Simulation summary

At the r2SCAN level, monoclinic Cu4AlGa3Te8 [C2] shows a hole mass (harmonic mean over directions) of 0.199 m_e and an energy of mixing from CuGaTe2 and CuAlTe2 in the I-42d structure of 0.343 meV/atom.